Task: estimate the r2SCAN+rVV10 result for a R$\bar{3}$m KErS$_2$(10$\bar{1}$1)/R$\bar{3}$m Sb$_2$Te$_3$(0001) stack.
Answer: work of interfacial separation 0.228 J/m², shortest interatomic distance across the interface 3.31 Å and dipole-induced potential shift at the interface -0.716 eV